Compound & Space group & Theory & Remark & Enthalpy of formation [eV per atom] \\
\hline
PtAgCu$_6$ & P4/mmm & r²SCAN-L & - & 0.0 \\
Ti$_3$CuZn$_2$ & P4mm & PET-OMat-S (machine-learned potential) & - & -0.2 \\
B2NAs & Pmn21 & r2SCAN meta-GGA & - & 0.0 \\
Rb$_2$K$_2$Ag$_2$AsP & Pm & PBEsol+D3 & - & -0.3 \\
BaAg2Sn2 & I4/mmm & r2SCAN meta-GGA & - & -0.4 \\
MgRuSn$_2$O$_6$ & C2/m & DFT (PBEsol) & - & -1.5 \\
CuBTeSe & Cc & HSE06 hybrid DFT & - & -0.1 \\
ScPd$_2$Au & P4/mmm & rVV10 & - & -0.8 \\
Mg$_2$Si$_2$AsP$_3$ & C2 & DFT-LDA & doubtful: it includes the strain energy of another functional's geometry & -0.4 \\
La2TeS & R-3m & HSE06 hybrid DFT & - & -2.1 \\
In$_2$AlAs$_3$ & C222$_1$ & optB86b-vdW & doubtful: it includes the strain energy of another functional's geometry & -0.3 \\
Ga$_3$B$_4$Sb$_7$ & R3m & DFT (PBEsol) & - & 0.3 \\